Calculated properties

europium aluminum silicide (EuAl2Si2) (No. 164), (11-20) surface plane, 8.4 Å thick film; PBE; net magnetization 1.4 μB per atom
tetrataenite (NiFe), (101) surface plane, 12.3 Å thick film; revPBE; net magnetization 1.7 μB per atom
Ti-Ag compound TiAg3 (No. 221); PBEsol; net magnetization 0.5 μB per atom
nickel oxide (NiO) (No. 225); PBE; net magnetization 0.9 μB per atom
vanadium selenide (VSe) (No. 194); PBE; net magnetization 1.0 μB per atom
(001) Ni surface, 21.1 Å thick film; PBEsol; net magnetization 0.6 μB per atom
iron cobalt oxide (Fe2CoO3) (No. 139); PBE; net magnetization 1.8 μB per atom
CoFe (P21/m), (010) surface, 12.0 Å film; PBE; net magnetization 2.3 μB per atom